DFT results

GaMoSbSe5 in C2, monoclinic
functional: r2SCAN+rVV10
ΔHf: -0.54 eV atom⁻¹